{"compound": "amorphous InGaZnO4 (cooled at 270 K/ps)", "system": "In atom (neighbours O at 2.06, 2.09, 2.11, 2.20 and 2.35 Å; nearest metal Ga at 2.92 Å; 2.33 Å from the defect) at an O vacancy (charge +1; the missing O was bonded to 2 In and 1 Ga; nearest metals Ga at 1.3 Å, In at 2.3 Å, In at 3.0 Å, Zn at 3.1 Å and Zn at 3.6 Å)", "method": "HSE06 on r2SCAN geometries", "remark": "not checked against measurements; a learned potential made the glass; it may ionize in a larger cell; this method's Ga and In couplings were 30 to 70% too small in two measured radicals; the isotropic part lacks core polarization; this form is never the stable one in HSE06", "a_iso(¹¹⁵In) [MHz]": 399, "smallest-magnitude eigenvalue of the In-115 hyperfine matrix [MHz]": 385, "¹¹⁵In A-tensor principal value (middle by absolute value) [MHz]": 385, "principal value of A(¹¹⁵In) with the largest magnitude [MHz]": 427}
{"compound": "amorphous In-Ga-Zn-O (In:Ga:Zn = 1:2:1)", "system": "In atom (neighbours O at 2.05, 2.10, 2.13, 2.16, 2.28 and 2.51 Å; nearest metal Ga at 2.81 Å; 4.12 Å from the defect) at interstitial H (charge 0; as unbonded H; nearest metals Zn at 2.3 Å, Ga at 2.5 Å, Zn at 2.7 Å, Ga at 2.7 Å and In at 2.7 Å)", "method": "r²SCAN", "remark": "a learned potential made the glass; this method's Ga and In couplings were 30 to 70% too small in two measured radicals; the isotropic part lacks core polarization; this form is never the stable one in HSE06", "a_iso(¹¹⁵In) [MHz]": 143, "smallest-magnitude eigenvalue of the In-115 hyperfine matrix [MHz]": 134, "¹¹⁵In A-tensor principal value (middle by absolute value) [MHz]": 134, "principal value of A(¹¹⁵In) with the largest magnitude [MHz]": 160}